Computed values

According to HSE06, the V_Hf defect in ferroelectric orthorhombic HfO2 (total magnetic moment 1 μB for q = -1 and 0 μB for q = -2) (remark: such values missed their lab check) has an emission width at 0 K (electron capture at charge -1) of 0.61 eV.